compound & symmetry & functional & result \\
\hline
Li₆AsBi & P-6m2 & WC & shear modulus (Hill average) 23.12 GPa; Young's modulus (Hill average) 54.68 GPa; elastic constant C11 70.06 GPa; elastic constant C12 19.25 GPa; elastic constant C13 0.92 GPa \\
Ag₂Te₃ & Fdd2 & DFT (r2SCAN) & shear modulus (Hill average) 9.06 GPa; Young's modulus (Hill average) 24.22 GPa; Poisson's ratio (Hill average) 0.336; longitudinal speed of sound in a polycrystal 2.396 km/s; transverse speed of sound in a polycrystal 1.190 km/s; elastic Debye temperature 126.5 K \\
In₅BP₃Sb₃ & P3m1 & SevenNet-0 (machine-learned potential) & shear modulus (Hill average) 14.21 GPa; Young's modulus (Hill average) 38.68 GPa; elastic constant C11 70.78 GPa; elastic constant C12 34.64 GPa; elastic constant C13 33.93 GPa; elastic constant C33 72.74 GPa \\
La6BiSe8 & Fm-3m & PET-OMat-S (machine-learned potential) & shear modulus (Hill average) 27.30 GPa; Young's modulus (Hill average) 69.57 GPa; elastic constant C11 130.1 GPa; elastic constant C12 11.91 GPa; elastic constant C44 15.32 GPa; Poisson's ratio (Hill average) 0.274 \\